Simulation summary

SrCaGa3Al (P3m1) by r²SCAN => shear modulus 36 GPa, Young's modulus 85 GPa